Calculations on ordered YTa0.5Nb0.5O4 (P2, No. 3) with DFT-PBE (remark: doubtful: it includes the strain energy of another functional's geometry) yield a formation energy of -3.2 eV atom⁻¹.

Calculations on ReSTe (R3m, No. 160) with PET-MAD-S 1.6 (machine-learned potential) (remark: doubtful: it includes the strain energy of another functional's geometry) yield a formation energy of 0.1 eV atom⁻¹.

With DFT-PBEsol, we obtain for an isolated sheet of Ga3In3S2SeTe3 a formation energy of -0.3 eV atom⁻¹.

Calculations on strontium lanthanum gallate (SrLaGaO4) (I4mm, No. 107) with DFT-PBEsol yield a formation energy of -2.8 eV atom⁻¹.

With SevenNet-0 (machine-learned potential), we obtain for Ca2ZrTiO6 (Fm-3m) a formation energy of -3.1 eV atom⁻¹.

Calculations on an isolated sheet of IIn2Sb (P6_3mc, No. 186) (1 layer) with PBE+D3(BJ) yield a formation energy of -0.1 eV atom⁻¹.

Calculations on Pt5SSe5Te4 (Cm) with DFT-PBE (remark: doubtful: it includes the strain energy of another functional's geometry) yield a formation energy of -0.3 eV atom⁻¹.

With revTPSS, we obtain for an isolated sheet of GeSe6Sn2 (C2/m, No. 12) (1 layer) (remark: doubtful: it includes the strain energy of another functional's geometry) a formation energy of -0.3 eV atom⁻¹.

Calculations on Co8FeS5Se3 (I4mm, No. 107) with PET-OMat-S (machine-learned potential) yield a formation energy of -0.3 eV atom⁻¹.

Calculations on ordered In0.25Ga0.75As0.5Sb0.5 (Cm, No. 8) with SCAN (remark: doubtful: it includes the strain energy of another functional's geometry) yield a formation energy of -0.2 eV atom⁻¹.

Calculations on Co2NiPd (R-3m, No. 166) with MACE-MPA-0 (machine-learned potential) yield a formation energy of 0.1 eV atom⁻¹.

Calculations on Pb3S2Se (P-3m1, No. 164) with LAK (remark: doubtful: it includes the strain energy of another functional's geometry) yield a formation energy of -0.7 eV atom⁻¹.

Calculations on C3Ge3Si4Sn2 (P3m1, No. 156) with DFT-PBE yield a formation energy of 0.5 eV atom⁻¹.

Calculations on ordered Ga0.6In0.4As0.2Sb0.8 (Cm, No. 8) with DFT-r2SCAN yield a formation energy of -0.3 eV atom⁻¹.

Calculations on an isolated sheet of ordered InTe0.5S0.5 with DFT-PBE (remark: doubtful: it includes the strain energy of another functional's geometry) yield a formation energy of -0.4 eV atom⁻¹.

Calculations on niobium diselenide (NbSe2) (P6_3/mmc, No. 194) with PBE+D3(BJ) yield a formation energy of -0.9 eV atom⁻¹.

With PET-MAD-S 1.6+D3(BJ) (machine-learned potential), we obtain for an isolated sheet of ordered Hf0.75Zr0.25S1.25Se0.75 (Pm, No. 6) (1 layer) a formation energy of -1.7 eV atom⁻¹.

With MACE-MPA-0 (machine-learned potential), we obtain for ordered ZnS0.4Se0.4Te0.2 (R3m, No. 160) a formation energy of -0.7 eV atom⁻¹.

With r²SCAN+D3(BJ), we obtain for MoReS8W2 (Pm, No. 6) a formation energy of -0.9 eV atom⁻¹.

With PET-OMat-S+D3(BJ) (machine-learned potential), we obtain for a sheet of 4H-SnS2 (P63mc) (1 layer) a formation energy of -0.5 eV atom⁻¹.

With DFT-PBEsol, we obtain for an isolated sheet of Bi3S5Sb3Se3Te a formation energy of -0.3 eV atom⁻¹.

Calculations on Al5Ga (C2/m, No. 12) with DFT-PBE (remark: doubtful: it includes the strain energy of another functional's geometry) yield a formation energy of 0.0 eV atom⁻¹.

With PBE+D3(BJ), we obtain for Ag2AsPbSr2 (P-6m2, No. 187) a formation energy of -0.5 eV atom⁻¹.

Calculations on WMoN2 (P3m1) with DFT-r2SCAN (remark: doubtful: it includes the strain energy of another functional's geometry) yield a formation energy of -0.4 eV atom⁻¹.

Calculations on GeHf2SnO8 (P-4m2) with MACE-MPA-0 (machine-learned potential) yield a formation energy of -2.5 eV atom⁻¹.

Calculations on PdCd3 (Pm-3m) with PET-MAD-S 1.6 (machine-learned potential) yield a formation energy of -0.2 eV atom⁻¹.

Calculations on S2Se2Ta3 (Cm, No. 8) with DFT-r2SCAN (remark: doubtful: it includes the strain energy of another functional's geometry) yield a formation energy of -0.9 eV atom⁻¹.

With DFT-PBE, we obtain for FeNi (R-3m, No. 166) (remark: doubtful: it includes the strain energy of another functional's geometry) a formation energy of 0.0 eV atom⁻¹.

Calculations on ordered Na0.5Li0.5GaTe2 (I-4, No. 82) with DFT-r2SCAN (remark: doubtful: it includes the strain energy of another functional's geometry) yield a formation energy of -0.7 eV atom⁻¹.

With DFT-r2SCAN, we obtain for AlAs2Ga5Sb4 (C2, No. 5) a formation energy of -0.3 eV atom⁻¹.

With DFT-r2SCAN, we obtain for KLaO6TiZr (I-4, No. 82) a formation energy of -3.4 eV atom⁻¹.

With MACE-MPA-0 (machine-learned potential), we obtain for TaNbO5 (P-1) a formation energy of -2.9 eV atom⁻¹.